Calculated properties

HSE06 ΔSCF on r2SCAN+rVV10 geometries predicts that a surface Zn atom (bonded to 3 O, and to Cl of the adsorbate; 1.3 Å below the adsorbate-free surface's top heavy atom) beside the adsorbed product of the step O-SnCl3* + H2O → O-SnCl2(OH)* + HCl (earlier: SnCl4 binds at O-H and loses Cl as HCl) on (0001)-oriented wurtzite-phase ZnO, surface-hydroxylated to 5.6 bridging OH groups/nm² (coverage 0.92 per nm²) (remark: its lab check passed, but had no case like this; the slab has an unscreened polarization field; the slab's own field lowers the top's lines by roughly 0.2 eV against the substrate's; its calibration, in a metal, may not carry over; the product may have lower forms) has a Zn 2p3/2 core ionization energy (relative to the vacuum level of the surface with no adsorbate, calibrated using one experimental peak) of 1024.25 eV.
RPBE ΔSCF on r2SCAN+rVV10 geometries gives a Zn atom (in C2H5Zn; bonded to C, and to 3 N of the surface) of the adsorbed product of the step N-H* + ZnEt2 → N-ZnEt* + C2H6 on TiN(111) with a full NH adlayer extending the nitrogen sublattice (coverage 1.08 per nm²) (remark: its lab check passed, but had no case like this; an idealized termination; its calibration, in a metal, may not carry over; the product may have lower forms; the hole is probably overscreened in this small cell) a Zn 2p3/2 binding energy (referenced to the Fermi level, calibrated to one measured line) of 1021.70 eV.